* Pt2PdIn (P21/m): DFT-r2SCAN number of 5p electrons per indium atom in filled states 2.1, centroid of the occupied In 5p PDOS (EF = 0) -4.25 eV
* rutile PdO2: DFT-r2SCAN small-sphere absorption in water over the 400–700 nm range 9.3 μm²/μm³, small-sphere absorption in water over the 700–1350 nm range 11 μm²/μm³
* ScCu4Zn (F-43m): DFT-r2SCAN average QTAIM atomic volume of Sc 10.8 Å3, average QTAIM atomic volume of Cu 13.7 Å3, average QTAIM atomic volume of Zn 15.3 Å3
* η-Mo3Co3C: DFT-r2SCAN spontaneous magnetization 0.80 T, spin polarization at the Fermi level -13 %
* YNiB4 (Pbam): DFT-r2SCAN main component Vzz of the EFG tensor at Y 0.86 ×10²¹ V/m², electric field gradient asymmetry η at the yttrium nucleus 0.82, main component Vzz of the EFG tensor at Ni 2.95 ×10²¹ V/m², electric field gradient asymmetry η at the nickel nucleus 0.32, magnitude of the Ni quadrupole coupling constant 11.6 MHz, highest NQR transition frequency for Ni 5.88 MHz
* Ca2HfWO6 (P21/c): r2SCAN+U a-axis hole effective mass 2.1 m₀, mh* (∥ b) 23 m₀, effective mass of holes along c* 42 m₀
* La3Pd7Ga4 (C2/m): DFT-r2SCAN shortest Pd–Ga bond length 2.53 angstrom, shortest La–Pd bond length 2.99 angstrom
* Cs2Mg2W3O12 (P213): r2SCAN shifted to the HSE06 gap E_onset (direct absorption, α = 10/μm) 6.55 eV, direct optical absorption coefficient α at λ = 589 nm 0.00 per μm, ideal PCE at 0.5 μm absorber thickness (direct transitions only) 0.0 %